Rh5NbScZr5 (P1), near pair by DFT (r2SCAN) => shortest distance between the two Sc atoms 3.240 Å